SevenNet-0 (machine-learned potential) predicts that Ba₂CuAg₃O₄ (space group C2/m) has a Γ-point frequency of the computational cell's topmost phonon branch of 538.4 cm^-1 and a formation energy referenced to the I41/amd phases of BaAg₂O₂ and BaCu₂O₂ of 2.642 meV/atom.
DFT-PBEsol predicts that K₂In₃ (space group I4/mmm) has a Γ-point frequency of the computational cell's topmost phonon branch of 216.6 cm^-1.
PET-OMat-S (machine-learned potential) predicts that ZrFeNi₂Pd₂ (space group Imm2) has a Γ-point frequency of the computational cell's topmost phonon branch of 357.7 cm^-1.
CHGNet 0.3.0 (machine-learned potential) predicts that Pb₂UCoO₆ (space group Fm3̄m) has a Γ-point frequency of the computational cell's topmost phonon branch of 761.0 cm^-1.
SevenNet-0 (machine-learned potential) predicts that Sc4Si3GeO14 (space group P1) has a Γ-point frequency of the computational cell's topmost phonon branch of 1138 cm^-1 and a formation energy referenced to the P21/c phases of Sc₂Si₂O₇ and Sc₂Ge₂O₇ of 3.674 meV/atom.
PET-OMAD-S (machine-learned potential) gives Ta₅Ti₃Si₈ (space group Cm) a Γ-point frequency of the computational cell's topmost phonon branch of 472.5 cm^-1 and a formation energy referenced to the Pnma phases of TiSi and TaSi of -17.75 meV/atom.
MACE-MPA-0 (machine-learned potential) gives InScAl₂O₆ (space group Cm) a Γ-point frequency of the computational cell's topmost phonon branch of 715.6 cm^-1.
DFT-r2SCAN gives Pb₃ZnSTeSe₂ (space group Amm2) a Γ-point frequency of the computational cell's topmost phonon branch of 216.1 cm^-1.